Computed values

Ag$_3$Ba$_4$ [I-43d, No. 220] / r2SCAN+rVV10 / atomic volume: 38.2 Å³/atom
KBeAs [C2/m] / HSE06 / ε(0): 10.0